C2H4 on θ = 0.25 ML O (hcp hollows, 2×2) on Ru(0001), coverage 0.99 per nm², intact / RPBE / shortest bond from adsorbate C to surface Ru 2.33 Å